{"formula": "PbSi7C8", "sg": "R3m", "xc": "GFN1-xTB (tight binding)", "hole mass (harmonic mean over directions) [m_e]": 1.508}
{"formula": "trigonal Sn6CuAg5", "sg": "P-3m1", "case": "under biaxial strain of -1.5% in the (0001) plane, other dimensions fixed", "xc": "DFT-LDA", "remark": "doubtful", "energy relative to the unstrained cell [meV/atom]": 6.678}
{"formula": "tetragonal HgZnSe2", "sg": "P-4m2", "xc": "PET-OMAD-S (machine-learned potential)", "shear modulus (Hill average) [GPa]": 20.73, "Young's modulus (Hill average) [GPa]": 55.33, "elastic constant C11 [GPa]": 88.61, "elastic constant C12 [GPa]": 29.92, "elastic constant C13 [GPa]": 47.90, "elastic constant C33 [GPa]": 73.61}
{"formula": "monoclinic IrP2", "sg": "P2_1/c", "xc": "r²SCAN", "theoretical smallest direct gap [eV]": 1.673}
{"formula": "cubic Zn3La2Sb4", "sg": "P-43m", "case": "1 GPa", "xc": "revPBE", "theoretical smallest direct gap [eV]": 0.809}
{"formula": "Sr2NbSnO6", "sg": "P4/mmm", "xc": "GGA-PBEsol", "volume [Å³/atom]": 13.9}
{"formula": "orthorhombic Sn2NiPdCu4", "sg": "Pmm2", "case": "ε_biax = -1% in the (001) plane", "xc": "GGA-PBEsol", "lattice constant a [Å]": 4.271, "lattice constant b [Å]": 5.341, "lattice constant c [Å]": 4.836, "density [g/cm³]": 9.885, "mean distance to the nearest neighbour [Å]": 2.596, "shortest distance from Pd to its first shell of neighbours [Å]": 2.675}
{"formula": "Cu4BiAs3S4", "sg": "Pm", "case": "-0.8% biaxial strain in the (001) plane", "xc": "GGA-PBEsol", "longest distance from As to its first shell of neighbours [Å]": 2.530, "strain normal to the (001) plane [%]": 0.772}
{"formula": "HfZr3O8", "sg": "C222", "xc": "r²SCAN", "remark": "without LO-TO splitting", "highest zone-center phonon [cm-1]": 796}
{"formula": "rhombohedral Al3PtRu4Ti2", "sg": "R3m", "xc": "r²SCAN", "volume [Å³/atom]": 13.9}
{"formula": "orthorhombic SiAsCl", "sg": "Ima2", "case": "0.5 GPa", "xc": "HSE06@PBE", "theoretical smallest direct gap [eV]": 1.738}
{"formula": "tetragonal NiPtTi2Ge2", "sg": "P-4m2", "xc": "GGA-PBE", "hole mass (harmonic mean over directions) [m_e]": 0.731}